Hf2SnPtS8 (space group P3m1)
functional: r²SCAN+rVV10
average volume per atom: 21.6 Å³ per atom

ordered Mg0.4Zn0.6Se0.8Te0.2 (space group Imm2)
functional: AK13
remark: doubtful
harmonic mean of the directional hole effective masses: 0.857 mₑ

ordered BiOCl0.5Br0.5 (space group P4mm)
functional: SOGGA
E_form: -1.31 eV per atom

In2AlP2As (space group P3m1), (0001)-plane biaxial strain: -1.5%
functional: HSE06
calculated bandgap energy: 1.88 eV